{"formula": "In-site Ge with added H close to the a-Al2O3/a-In3GaZn2O8 interface", "case": "in the amorphous In3GaZn2O8, 2.3 Å away from interface 1", "xc": "HSE06", "remark": "one site in one model; shallow levels aren't counted", "q for E_VBM ≤ EF ≤ E_CBM in a-In3GaZn2O8 [e]": 2}
{"formula": "regular O atom (as a self-trapping site) near the interface of amorphous HfO2 on amorphous In3GaZn2O8", "case": "distance to interface 2 = 6.2 Å, in a-HfO2, Hf coordination number 2", "xc": "r2SCAN", "remark": "one site in one model; shallow levels aren't counted", "q for E_VBM ≤ EF ≤ E_CBM in a-In3GaZn2O8 [e]": 0.00}